{"compound": "monoclinic W₃MoS₅Se₃", "space_group": "Pm", "system": "at 6 GPa", "method": "LDA", "hole mass (harmonic mean over directions) [m_e]": 0.647}
{"compound": "rhombohedral Zn₂SnSiO₆", "space_group": "R3", "system": "biaxial ε∥ = +2.4%, (0001) plane", "method": "PW91", "hole mass (harmonic mean over directions) [m_e]": 2.891}
{"compound": "monoclinic Pb₃ZnS₃Se", "space_group": "Pm", "method": "r²SCAN", "hole mass (harmonic mean over directions) [m_e]": 0.627}
{"compound": "rhombohedral Zn₇S₄Se₃", "space_group": "R3m", "system": "biaxial ε∥ = +0.8%, (0001) plane", "method": "r²SCAN", "hole mass (harmonic mean over directions) [m_e]": 0.423, "energy relative to the unstrained cell [meV/atom]": 1.094, "mean in-plane stress, positive in tension [GPa]": 1.223}
{"compound": "SnWO5", "space_group": "Pm", "method": "PBEsol", "remark": "doubtful", "hole mass (harmonic mean over directions) [m_e]": 2.086}
{"compound": "monoclinic CdZnMo₂O₈", "space_group": "P2", "system": "biaxial ε∥ = +0.8%, (100) plane", "method": "PBE", "remark": "doubtful", "hole mass (harmonic mean over directions) [m_e]": 1.149}
{"compound": "hexagonal NaLiSe₂", "space_group": "P6̄m2", "method": "PBE+D3(BJ)", "hole mass (harmonic mean over directions) [m_e]": 0.954}
{"compound": "tetragonal SnZnO₂", "space_group": "P4mm", "method": "PBE+D3(BJ)", "remark": "doubtful", "hole mass (harmonic mean over directions) [m_e]": 1.014}
{"compound": "rhombohedral GeSiP₂", "space_group": "R3m", "method": "rev-vdW-DF2", "hole mass (harmonic mean over directions) [m_e]": 0.506}
{"compound": "cubic cesium hexafluorostannate (Cs₂SnF₆)", "space_group": "Fm3̄m", "system": "at 5 GPa", "method": "PBEsol", "hole mass (harmonic mean over directions) [m_e]": 3.141}
{"compound": "trigonal GaAl₂N₃", "space_group": "P3m1", "method": "PBEsol", "remark": "doubtful", "hole mass (harmonic mean over directions) [m_e]": 0.568}
{"compound": "trigonal WMoS₂Se₂", "space_group": "P3m1", "system": "at 1 GPa", "method": "PBE+D3(BJ)", "hole mass (harmonic mean over directions) [m_e]": 0.760}